Ba2Mg2As2O (space group No. 194) was studied in DFT (PBEsol), where its formation energy equals -1.51 eV per atom. Within rVV10, ZrTiSe6 (space group No. 6) is found to have a bulk modulus of 36 GPa. Ta5Mo (space group No. 65) was studied in DFT (PBEsol), where its longitudinal speed of sound in a polycrystal equals 4.381 km/s, its transverse speed of sound in a polycrystal equals 2.054 km/s and its elastic Debye temperature equals 266.5 K. Within DFT (PBEsol), Ag2CuSiS4 (space group No. 82) is found to have a density of states within about 0.2 eV of the Fermi level of 0.747 states/eV per atom, a shear modulus (Hill average) of 18.45 GPa, a Young's modulus (Hill average) of 51.35 GPa, an elastic constant C11 of 95.79 GPa, an elastic constant C12 of 78.45 GPa and an elastic constant C13 of 68.37 GPa. LuSc3S4F4 (space group No. 107) (+2.25% biaxial (110) strain at constant perpendicular cell length) was studied in r2SCAN meta-GGA (remark: doubtful), where its static dielectric constant equals 27.5. SrCuGe (space group No. 187) was studied in r2SCAN+SOC, where its formation energy equals -0.46 eV per atom. Within SG4, MgBe2SeS2 (space group Cc) (+1.2% uniaxial strain along [001]) (remark: without LO-TO splitting) is found to have a highest zone-center phonon of 565 cm⁻¹. Within r2SCAN meta-GGA, Ca2AgCuAs2 (space group No. 187) is found to have a formation energy of -0.88 eV per atom. Within r2SCAN meta-GGA, Ir2SiGe3 (space group No. 6) is found to have a density of states within about 0.4 eV of the Fermi level of 0.363 states/eV per atom, a highest zone-centre vibration of the computed cell of 413.0 cm⁻¹ and an energy of mixing from IrGe2 and IrSi2 in the Pnnm structure of -4.100 meV/atom. Ba2LaBiO6 (space group No. 12) (uniaxial strain ∥ [010]: -4.5%, transverse dimensions constant) was studied in r2SCAN meta-GGA (remark: without LO-TO splitting), where its highest zone-center phonon equals 692 cm⁻¹. Zn2SnSe4 (space group No. 82) (P = 6 GPa) was studied in DD-RSH-CAM, where its calculated smallest direct gap equals 2.125 eV. Within r2SCAN+D3(BJ)-ATM, AlSiO3 (space group No. 162) is found to have an electron effective mass of 1.12 electron masses.